Compound, Space group, Theory, Remark, Highest optical phonon frequency at Γ [cm^-1]
SrI2, "Fm-3m, cubic", r2SCAN+rVV10, without LO-TO splitting, 90